| Formula | Case | Functional | Remark | Binding energy Eb of the carbon 1s level with respect to the Fermi energy after calibration to one experimental line [eV] |
|---|---|---|---|---|
| Mo(110), with half a layer of O in threefold hollows (2×1) | C atom (bonded to 2 N, and to Mo of the surface) of intact adsorbed 1,3-dimethylimidazol-2-ylidene, coverage 0.89 per nm² | RPBE ΔSCF on r2SCAN+rVV10 geometries | its lab check passed, but had no case like this | 285.54 |